Simulation summary

DD-RSH-CAM gives W_{Bi} in BiSbTe3 (space group #10) (atomically ordered alloy) a distance between W and its nearest neighbor Te in the 0 charge state of 2.80 Å and a tungsten displacement from the lattice site in the 0 charge state of 0.27 Å.